Computed values

Crystal  Space group  Theory  Y-site bond length averaged over the 12 nearest neighbours [Å]
ZnAg₂Y  C2/c, no. 15  DFT-PBEsol  3.080